Calculated properties

Formula & Symmetry & Case & Theory & Remark & Result \\
\hline
ordered CdGa4Sb4Te0.5S0.5 & Pm, monoclinic & - & r2SCAN meta-GGA & - & crystal density 5.479 g/cm^3; average nearest-neighbour interatomic distance 2.612 Å; lattice parameter along the a axis 7.504 Å; length of lattice vector b 4.355 Å; c 17.94 Å; conventional-cell β 97.86 deg \\
Mn4CuS8(001) slab & F-43m, cubic & 13.8 Å slab & r2SCAN meta-GGA & not the ground state & E_vac − EF 5.50 eV \\
SrNbIr2Al & I-4m2, tetragonal & - & DFT-LDA & - & electronic density of states near the Fermi level (within about 0.4 eV) 0.810 states/eV per atom \\
InGa2As2Sb(100) slab & I-4m2, tetragonal & 4.2 Å slab & optPBE-vdW & doubtful: it includes the strain energy of another functional's geometry & surface energy γ 0.48 J m⁻² \\
NaAuC2 & P4/mmm, tetragonal & - & DFT (PBEsol) & - & bulk elastic modulus 52 GPa \\
HfTaNbWSi2 & Cm, monoclinic & - & DFT (PBEsol) & - & electronic density of states near the Fermi level (within about 0.4 eV) 0.633 states/eV per atom; polycrystalline shear modulus in the Voigt-Reuss-Hill approximation 110.5 GPa; E_VRH 282.4 GPa; enthalpy of mixing ΔH_mix from the Fmm2 end members HfTa2WSi2 and HfNb2WSi2 -1.119 meV per atom; νH 0.278; vL (polycrystal) 5.470 km/s \\
V8Mo4Cr(100) slab & C2/m, monoclinic & 8.5 Å slab & WC & - & E_vac − EF 3.45 eV \\
MgLaPd & P-62m & (10-10) surface, 13.2 Å film & HSE06 hybrid DFT & - & E_vac − EF 2.68 eV \\
Ba2LaRh & P4/nmm, tetragonal & - & DFT (PBEsol) & - & polycrystalline shear modulus in the Voigt-Reuss-Hill approximation 11.67 GPa; E_VRH 29.27 GPa; c11 48.16 GPa; c12 16.74 GPa; c13 7.95 GPa; c33 27.11 GPa \\
YInV2O8 & I-4m2 & Ta substituting for V (site 2 of 2), 1 in 6 & HSE06 hybrid DFT & - & theoretical widest DOS gap near the Fermi level EF 4.304 eV; theoretical energy separation between the highest filled and lowest empty states 4.304 eV \\
BaPdAs(11-20) slab & P-6m2, hexagonal & 6.5 Å slab & r2SCAN meta-GGA & - & E_vac − EF 3.02 eV \\
ZrTi4Ir & C2/m, monoclinic & - & HSE12 & - & electronic density of states near the Fermi level (within about 0.2 eV) 0.505 states/eV per atom \\
sodium nickelate(010) slab & P21/c, monoclinic & 13.5 Å slab & r2SCAN+rVV10 & - & surface energy γ 1.39 J m⁻² \\
antifluorite magnesium plumbide & - & silver-for-magnesium substitution, site fraction 1/16 & HSE06 hybrid DFT & - & electronic density of states near the Fermi level (within about 0.4 eV) 0.126 states/eV per atom \\
Nb3Ru4Cu(100) slab & I4/mmm, tetragonal & 11.0 Å slab & r2SCAN meta-GGA & - & theoretical energy gap 0.00 eV \\
YRu4Sn6(001) slab & I-42m, tetragonal & 14.7 Å slab & DFT (PBEsol) & - & electronic density of states near the Fermi level (within about 0.2 eV) 0.482 states/eV per atom \\